First-principles data

Q: What does r²SCAN molecular dynamics give for one impact of a neutral 25 eV Ar atom on Si(100)-(2×1) with one OH and one H on each dimer, all OH on the same side of the dimer row (incident along the normal, aimed at a point 0.1 Å from the highest Si atom, on a line that passes 0.97 Å from H 2.0 Å above the top and 0.73 Å from O 1.5 Å above the top, slab at 0 K) (remark: one trajectory, not a mean)?
A: The maximum depth d$_{max}$ of Ar below the topmost host atom (negative above it) is -0.92 Å, the minimum projectile–H separation during the impact is 1.73 Å, the minimum projectile–O separation during the impact is 1.70 Å and the minimum projectile–Si separation during the impact is 2.16 Å.